Calculated properties

Crystal, Space group, Case, expt., Method, Result
tantalum niobium silver sulfide (TaNbAgS4), -, two-dimensional (2D) nanosheet, -, GGA-PBEsol, density of states N(E) averaged over approximately E_F ± 0.4 eV 0.406 states/eV per atom
A7 Sb, -, "substitutional Sc (Sc_Sb), 3.12% Sc", -, DFT-LDA, density of states N(E) averaged over approximately E_F ± 0.4 eV 0.236 states/eV per atom
copper cobalt nickel sulfide (CuCo3Ni2S8), "R3m, no. 160", -, -, r2SCAN meta-GGA, density of states N(E) averaged over approximately E_F ± 0.4 eV 0.455 states/eV per atom
intermetallic ScHfIr2, "Cmmm, no. 65", -, -, TPSS, density of states N(E) averaged over approximately E_F ± 0.4 eV 0.535 states/eV per atom
intermetallic MnAl, "Pm-3m, no. 221", -, "MnAl (τ, P4/mmm): ordered moment = 1.94 μB (for Mn)", OFR2, density of states N(E) averaged over approximately E_F ± 0.4 eV 0.925 states/eV per atom; spin polarisation near the Fermi level -71.25 %; largest atomic spin magnetic moment 1.934 μ_B
titanium niobium tungsten carbide (TiNb2WC2), "Pm, no. 6", "C-site Si (Si_C) (next to 5 Nb and 1 Ti), 1 in 8", -, vdW-DF3-opt2, density of states N(E) averaged over approximately E_F ± 0.4 eV 0.560 states/eV per atom
Ge7Si4C, Cm, "neutral Si-on-Ge antisite (site 4 of 7), 36-atom cell", -, r2SCAN meta-GGA, density of states N(E) averaged over approximately E_F ± 0.4 eV 0.066 states/eV per atom
Ni7Si, Fm-3m, "neutral C interstitial, 32-atom cell", -, r²SCAN+rVV10, density of states N(E) averaged over approximately E_F ± 0.4 eV 0.899 states/eV per atom; spin polarisation near the Fermi level -53.27 %; largest atomic spin magnetic moment 0.843 μ_B
La2AuSb4, P-4m2, "Sn substituting for Sb (site 2 of 3), 25% Sn", -, DFT-LDA, density of states N(E) averaged over approximately E_F ± 0.4 eV 0.566 states/eV per atom
barium rhodium boride (BaRh2B2), "I4/mmm, no. 139", "neutral Rh vacancy (V_Rh), 25-atom cell", -, r²SCAN+SOC, density of states N(E) averaged over approximately E_F ± 0.4 eV 0.345 states/eV per atom
scandium rhodium germanide (ScRhGe), "P-62m, no. 189", -, -, optB86b-vdW, density of states N(E) averaged over approximately E_F ± 0.4 eV 0.456 states/eV per atom
intermetallic RhPt8Al2, "C2/m, no. 12", -, -, GGA-PBEsol, density of states N(E) averaged over approximately E_F ± 0.4 eV 0.841 states/eV per atom; G_VRH 81.79 GPa; Young's modulus E in the Hill approximation 221.6 GPa; VRH Poisson's ratio 0.355; v_L (polycrystal) 4.526 km s⁻¹; S-wave velocity of the polycrystalline material 2.147 km s⁻¹